Simulation summary

| Crystal | Space group | Functional | Remark | Formation energy [eV per atom] |
|---|---|---|---|---|
| Ag4 Al3 Ga1 Se8 | P1, No. 1 | LDA | doubtful: it includes the strain energy of another functional's geometry | -0.51 |